First-principles data

| compound | case | method | remark | result |
|---|---|---|---|---|
| W(110) with 0.9 F per nm² on its terrace | etch step *W + *F → WF(g) (the W is an adatom, and takes F from the terrace), 1.13 nm² cell | r2SCAN+rVV10 | not checked against measurements | E<sub>rxn</sub> to the adsorbed product (lowest-energy configuration found) -0.67 eV |
| hydroxylated anatase TiO2(001), with 4.7 terminal OH per nm² | Ti atom (in Cl3Ti; bonded to 3 Cl, and to 2 O of the surface) of the adsorbed product of the step O-H* + TiCl4 → O-TiCl3* + HCl, coverage 0.78 per nm² | PBEsol ΔSCF on r2SCAN+rVV10 geometries | its lab check passed, but had no case like this; the real surface's full reconstruction is left out; the product may have lower forms; less sure, as electrons probably drifted into a level that the hole pulls down; less sure for a transition metal in a compound | Ti 2p3/2 relative binding energy (substrate line set to zero) -0.11 eV |